Simulation summary

Formula, Symmetry, Method, net magnetic moment μ [μ_B/atom]
orthorhombic MnCuGaAl, "Pmmm, No. 47", r2SCAN, 0.74
monoclinic Co2VSe4, "C2/m, No. 12", r2SCAN, 0.43
Ra3MnTa2O9, P-3m1, r²SCAN+U, 0.00
La2YbH8, Immm, r2SCAN, 0.01
monoclinic Rb3PuF6, "P21/c, No. 14", r²SCAN+U, 0.50
triclinic Bi2MgCrO6, "P-1, No. 2", r²SCAN+U, 0.20
cubic MgTi4O8, "F-43m, No. 216", r²SCAN+U, 0.00
Rb4Ce3InSe8, R-3m, r²SCAN+rVV10, 0.18
monoclinic EuUBr6, "C2/c, No. 15", r²SCAN+rVV10, 0.28
rhombohedral BiCrTe2, "R-3m, No. 166", r²SCAN+rVV10, 0.00
trigonal Rb3CdCr2Cl9, "P-3m1, No. 164", r²SCAN+U+rVV10, 0.53
monoclinic Co4Ni2Pd3, "C2/m, No. 12", r2SCAN, 1.12